DFT results

Formula; Space group; System; Method; Remark; Result
Cs₂Ge₃Te₅; C2/m, monoclinic; -; PET-OMat-S+D3(BJ) (machine-learned potential); -; "VRH shear modulus G 6.75 GPa; E_Hill 18.09 GPa; Poisson's ratio ν_H in the Hill approximation 0.341; longitudinal wave speed c_L in a polycrystal 2.370 km/s; transverse elastic wave velocity in the polycrystal 1.165 km/s; Debye temperature Θ_D from the average sound velocity 116.4 K"
Ti₂WSiC₄; Pm, monoclinic; neutral vacant tungsten site (site 2 of 2), 32-site supercell, all Δμ = 0 relative to the elemental phases; PET-OMAD-S (machine-learned potential); -; defect formation enthalpy ΔH_f 3.73 eV
SnGeS₃; P2₁/c, monoclinic; 2D form, 2 ML; MS-B86bl; -; CBM depth below vacuum 3.58 eV
Al₂Pt₃Sr; P6/mmm, hexagonal; silicon atom occupying an aluminum lattice site, x_Si = 25%; LAK; doubtful; electronic density of states near the Fermi level (within about 0.4 eV) 0.288 states/eV per atom
SnAu₃Sb₂; I4/mmm, tetragonal; neutral vacant gold site (next to 5 Sb and 1 Sn), 30-site supercell, all Δμ = 0 relative to the elemental phases; DFT-HSE06; doubtful: it includes the strain energy of another functional's geometry; defect formation enthalpy ΔH_f 0.06 eV
Hf3ZnGa3; C2/m; (100) surface, 9.5 Å film; WC; -; electronic density of states near the Fermi level (within about 0.2 eV) 0.618 states/eV per atom
AlCaF₆; Fm-3m, cubic; -; DFT-PBEsol; -; Poisson's ratio ν_H in the Hill approximation 0.352
PdSrSb; P6₃/mmc, hexagonal; (11-20) facet, t_film = 11.2 Å; DFT-PBEsol; -; electronic density of states near the Fermi level (within about 0.4 eV) 0.807 states/eV per atom
Ca₂SnO₄ (calcium orthostannate); Pbam, orthorhombic; phosphorus atom occupying a tin lattice site, substituted fraction x = 1/4; DFT-r2SCAN; -; "a-axis length 5.685 Å; lattice parameter b 9.563 Å; length of lattice vector c 3.254 Å; average bond length at the dopant site (6 nearest neighbors) 1.774 Å; volume change per atom -2.933 %"
Y3NiGa3Sn2; P-62m; (10-10) surface, 12.4 Å film; DFT-HSE06; -; electron work function 3.45 eV
MoV₃; Immm, orthorhombic; (010) facet, t_film = 12.8 Å; DFT-r2SCAN; -; surface energy σ 2.78 J m⁻²
Hf6BGe2; P31m; -; DFT-r2SCAN; -; electronic density of states near the Fermi level (within about 0.4 eV) 0.576 states/eV per atom
RhPt4; I4/m; -; DFT-PBEsol; -; atomic volume 14.7 A^3/atom
VSe₂H; R3m, rhombohedral; 2D form, 5 ML; r2SCAN+D3(BJ); -; energy of cleavage 0.50 J m⁻²
Ca2Pd2In3; C2/m; -; PET-OMat-S (machine-learned potential); -; bulk modulus B_0 57 GPa
ordered Ga₀.₆Al₀.₄P₀.₄Sb₀.₆; Cm, monoclinic; (010) facet, t_film = 8.3 Å; DFT-PBEsol; -; ionization energy 4.94 eV
ScHf5N5; P-1; neutral N interstitial, 33-atom cell, from the pure elements; MACE-MPA-0 (machine-learned potential); -; defect formation enthalpy ΔH_f -3.55 eV
Sn₂In₅; C2/m, monoclinic; (001) facet, t_film = 14.7 Å; DFT-HSE06; doubtful: it includes the strain energy of another functional's geometry; surface energy σ 0.41 J m⁻²
SnCaSr; F-43m, cubic; (110) facet, t_film = 13.6 Å; TASK; -; ionization energy 3.05 eV
InKSe; Cmcm, orthorhombic; (001) facet, t_film = 13.0 Å; DFT-PBEsol; -; CBM depth below vacuum 2.90 eV
Al₂AgMgSr; Imm2, orthorhombic; (010) facet, t_film = 4.5 Å; DFT-r2SCAN; -; surface energy σ 0.86 J m⁻²
SnAg₂Ba₂; C2/c, monoclinic; (010) facet, t_film = 12.6 Å; DFT-r2SCAN; doubtful; electron work function 2.70 eV
InNb₁₂Sb₃; Pmmm, orthorhombic; -; DFT-HSE06; -; electronic density of states near the Fermi level (within about 0.4 eV) 0.761 states/eV per atom
Sc₄S; R-3m, rhombohedral; (10-11) facet, t_film = 11.7 Å; r2SCAN-L; -; electron work function 2.88 eV